compound  symmetry  method  result
cubic AuIn  Pm3̄m  r2SCAN  root-mean-square Fermi velocity 13.76 10⁵ m/s; plasma frequency along a 9.48 eV; plasma frequency along b 9.48 eV; plasma frequency along c 9.48 eV
Mg2CdWO6  R3  r2SCAN  static dielectric constant 16